Computed values

crystal; functional; lowest zone-center optical phonon frequency (negative if imaginary) [cm^-1]
Si-II; PBE; 142.9